MEAM (force field) run on CuCo2 (P-3m1) (remark: without LO-TO splitting) finished: highest zone-center phonon = 246 cm-1
Stillinger-Weber (force field) run on ordered HgS0.5Se0.5 (P3m1) (remark: without LO-TO splitting) finished: highest zone-center phonon = 339 cm-1
PET-OMat-S (machine-learned potential) run on Ta2HfC3 (P-3m1) (remark: without LO-TO splitting) finished: highest zone-center phonon = 631 cm-1
SevenNet-0 (machine-learned potential) run on Zr2HfN3 (P-3m1) (remark: without LO-TO splitting) finished: highest zone-center phonon = 489 cm-1
MACE-MPA-0 (machine-learned potential) run on Pt2Pd3 (C2/m) (remark: without LO-TO splitting) finished: highest zone-center phonon = 196 cm-1
PET-OMAD-S (machine-learned potential) run on YSc5N6 (C2/m) (remark: without LO-TO splitting) finished: highest zone-center phonon = 647 cm-1
DFT (PBEsol) run on Ni2Pd4Si3 (Amm2) (remark: without LO-TO splitting) finished: highest zone-center phonon = 388 cm-1
MACE-MPA-0 (machine-learned potential) run on ordered Ta0.25Nb0.75O2 (Cmmm) (remark: without LO-TO splitting) finished: highest zone-center phonon = 628 cm-1
MACE-MPA-0 (machine-learned potential) run on NbTaTiC3 (Imm2) (remark: without LO-TO splitting) finished: highest zone-center phonon = 660 cm-1
PET-OMat-S (machine-learned potential) run on AlCu2Co2 (Imm2) (remark: without LO-TO splitting) finished: highest zone-center phonon = 316 cm-1
MACE-MPA-0 (machine-learned potential) run on MnVSi4 (C2/m) (remark: without LO-TO splitting) finished: highest zone-center phonon = 375 cm-1
PET-MAD-S 1.6 (machine-learned potential) run on HfNF (P-1) (remark: without LO-TO splitting) finished: highest zone-center phonon = 891 cm-1